{"formula": "NaPb4LaSe6", "sg": "I41/amd", "xc": "r2SCAN meta-GGA", "mass per unit volume [g/cm³]": 6.93, "energy relative to the most stable decomposition products [meV/atom]": 7, "cohesive energy [eV/atom]": 3.74}
{"formula": "MgAu2HfS4", "sg": "C2/c", "xc": "HSEsol", "volume per atom [Å3/atom]": 21.9}
{"formula": "HXeF", "sg": "R3m", "xc": "r2SCAN+rVV10", "mass per unit volume [g/cm³]": 3.99, "energy relative to the most stable decomposition products [meV/atom]": 1141, "cohesive energy [eV/atom]": 1.10}
{"formula": "Ba2Pb2ZrO6", "sg": "R-3", "xc": "r2SCAN meta-GGA", "E_f [eV/atom]": -2.51}
{"formula": "GdBiCr2O6(100)", "sg": "Pmc21", "xc": "r2SCAN meta-GGA", "ionization potential [eV]": 4.29}
{"formula": "orthorhombic mercury monoxide(011)", "xc": "r2SCAN+D4", "specific surface energy [J/m^2]": 0.42}
{"formula": "AgAuAs2Te2", "sg": "Cc", "xc": "r2SCAN+rVV10", "energy relative to the most stable decomposition products [meV/atom]": 43}
{"formula": "Sc3Sb2Te", "sg": "P63/mmc", "case": "spin-orbit: if heavy", "xc": "the bands' velocities (r2SCAN, with PBEsol's spin-orbit correction)", "unscreened plasma frequency (r2SCAN, spin-orbit corrected where applicable) [eV]": 2.76}
{"formula": "Be2GaVO6", "sg": "P-1", "xc": "G0W0 from r2SCAN (with r2SCAN's spin-orbit coupling added)", "calculated lowest direct G₀W₀ quasiparticle gap including SOC [eV]": 3.51, "calculated difference between the direct and fundamental band gaps (G0W0+SOC) [eV]": 0.11}
{"formula": "PbBi3", "sg": "R-3m", "xc": "G0W0 from r2SCAN", "G0W0 electron lifetime at 2 eV [fs]": 7.4, "λ_IMFP of electrons at an energy of 2 eV (G0W0) [nm]": 13.2, "λ_IMFP of electrons at an energy of 5 eV (G0W0) [nm]": 2.5, "hot-hole lifetime at 2 eV (G0W0) [fs]": 6.0, "inelastic mean free path (IMFP) of 2 eV holes from G₀W₀ [nm]": 6.0}
{"formula": "zinc-blende MnSe", "sg": "F-43m", "xc": "r2SCAN meta-GGA", "magnetic moment [μB/atom]": 0.00}
{"formula": "Ta5Co24", "sg": "I-43m", "case": "double counting: fixed, bands: r2scan, kelvin: 600", "xc": "r2SCAN+DMFT at 600 K with a fixed double counting, paramagnetic, with an assumed rate for phonons", "dc resistivity ρ at T = 600 K (DMFT) [μΩ-cm]": 95}
{"formula": "NbNOF6", "sg": "P1", "xc": "a learned potential, harmonic, on a structure that the potential relaxed and DFT didn't", "lowest zone-center optical phonon frequency (MLIP, imaginary shown as negative) [cm^-1]": 66, "highest zone-centre mode wavenumber from an ML force field neglecting LO/TO splitting [cm^-1]": 2412, "lowest phonon frequency at cell-doubling wavevectors from a machine-learning potential (negative if imaginary) [cm^-1]": -28, "wavenumber of the largest imaginary mode from a machine-learned force field (written as negative, 0 if absent) [cm^-1]": -28, "highest phonon frequency from a machine-learned interatomic potential [cm^-1]": 2414}
{"formula": "chalcopyrite BeCN2", "sg": "I-42d", "xc": "HSEsol", "volume per atom [Å3/atom]": 6.0}
{"formula": "BONH2", "sg": "P1", "xc": "HSE06 hybrid DFT", "calculated direct gap E_g^dir [eV]": 5.46}
{"formula": "Sc8C3S5", "sg": "R-3m", "xc": "r2SCAN meta-GGA", "K_0 [GPa]": 124}
{"formula": "CsRbMgGeTe4", "sg": "C2", "xc": "DD-r2SCANH with spin-orbit coupling", "offset of the lowest direct gap above the band gap computed with DD-r²SCANH [eV]": 0.18}
{"formula": "V3Mo2Tc3", "sg": "Pmmm", "xc": "revTPSS", "magnetic moment [μB/atom]": 0.00}
{"formula": "GaRh3O6", "sg": "Pc", "xc": "r2SCAN meta-GGA", "volume per atom [Å3/atom]": 10.4}
{"formula": "NaAgGeS3", "sg": "Cc", "xc": "r2SCAN meta-GGA", "volume per atom [Å3/atom]": 23.8}
{"formula": "plumbous fluoride (PbF2)", "sg": "Fm-3m", "xc": "HSE06 with spin-orbit coupling where it matters, averaged at 300 K", "avg. m_h* at the HSE06 level [m_e]": 3.85}
{"formula": "NaWN2", "sg": "P63/mmc", "xc": "r2SCAN meta-GGA", "polarization contrast in reflectance at 633 nm [points]": 12}
{"formula": "Ag6Zn2Si", "sg": "Imm2", "xc": "r2SCAN meta-GGA", "r2SCAN full-QHA average linear CTE at 300 K [10⁻⁶/K]": 25.9, "fraction of the positive contribution to thermal expansion canceled by modes with negative Grüneisen parameters at 300 K (r2SCAN) [%]": 3, "absolute difference between the r2SCAN mean linear thermal expansion coefficient at 300 K and 21 × 10⁻⁶/K [10⁻⁶/K]": 0.2}
{"formula": "AlReO4", "sg": "Cmmm", "case": "(010) surface", "xc": "r2SCAN meta-GGA", "specific surface energy [J/m^2]": 0.72}
{"formula": "KGaAl6", "sg": "R-3m", "xc": "r2SCAN meta-GGA", "calculated E_g [eV]": 0.00}
{"formula": "Ca2Lu3N4", "sg": "R-3m", "xc": "r2SCAN meta-GGA", "volume per atom [Å3/atom]": 16.4}
{"formula": "LaCuSi3", "sg": "I4mm", "xc": "linear response in r2SCAN", "EPC constant λ calculated with r2SCAN": 0.68}
{"formula": "Mg3CdO4", "sg": "Pmn21", "xc": "HSE06 hybrid DFT", "calculated direct gap E_g^dir [eV]": 3.86, "mass per unit volume [g/cm³]": 4.04, "energy relative to the most stable decomposition products [meV/atom]": 76}
{"formula": "CrRh3", "sg": "P63/mmc", "case": "double counting: fixed, bands: r2scan, kelvin: 600", "xc": "r2SCAN+DMFT at 600 K with a fixed double counting, paramagnetic, with an assumed rate for phonons", "remark": "with mostly assumed scattering", "dc resistivity ρ at T = 600 K (DMFT) [μΩ-cm]": 30}
{"formula": "TaNb2O6", "sg": "P42/mnm", "xc": "r2SCAN meta-GGA", "volume per atom [Å3/atom]": 11.9}
{"formula": "V7S13", "sg": "R3", "xc": "r2SCAN meta-GGA", "calculated E_g [eV]": 0.23}
{"formula": "Ti2NiAl4Si", "sg": "Pmmm", "case": "spin-orbit: if heavy", "xc": "r2SCAN meta-GGA", "r2SCAN resistivity of a square wire of width 8 nm at 300 K, including any spin-orbit correction [μΩ-cm]": 21.5}